DFT results

low cristobalite (silica), (001) slab, 5.3 Å thick film by PW91 => calculated bandgap 3.4 eV [expt.: bulk SiO2 (phase not stated): band gap 9.0 eV (indirect)]
monoclinic TiVSi4 [No. 13] by MACE-MPA-0 (machine-learned potential) => volume 13 A^3/atom
monoclinic InGa5Te6 [No. 8], two-dimensional crystal, 2-layer stack by r²SCAN+rVV10 => electron affinity χ 3.9 eV
InBP2 [P3m1] by DFT (PBE) => length of lattice vector a 3.653 Å, c lattice constant 6.360 Å, calculated density 4.237 g/cm^3, nearest-neighbor distance averaged over all atoms 2.142 Å, minimum interatomic distance 1.959 Å
rhombohedral ScAlO3 (scandium aluminate) [No. 155], point defect Zn_{Al}, site fraction 1/8 by DFT (r2SCAN) => length of lattice vector a 5.091 Å, c lattice constant 13.68 Å, doped-site bond distance d_avg, averaged over the 6 nearest neighbours 2.095 Å, ΔV/V (per-atom volumes) 1.345 %
(110) tetragonal RuNiAl2 surface [No. 123], 10.5 Å thick film by DFT (PBE) => E_vac − EF 4.9 eV
Cu4Al3 [R-3m], (11-20) surface, 6.7 Å film by DFT (PBEsol) => E_vac − EF 4.3 eV
(11-20) rhombohedral LiAlPI surface [No. 160], 4.2 Å thick film by DFT (r2SCAN) (remark: doubtful: it includes the strain energy of another functional's geometry) => surface energy -0.5 J/m^2